DFT-HSE06 gives titanium monosulfide (TiS) (No. 109) a lowest optical phonon frequency at Γ (imaginary shown as negative) of 218.1 1/cm.
DFT-r2SCAN gives BeAlSiP3 (Cc) a relative permittivity εr (electronic contribution, averaged over directions) of 8.371 and an isotropically averaged refractive index n(λ → ∞) of 2.893.